formula, space group, method, spacing between the uppermost valence band and the next one of like spin [eV]
Ba2NdWO6, C2/m, r2SCAN+U, 2.42
Mo3Fe2O8, Cmc21, r2SCAN+U, 0.00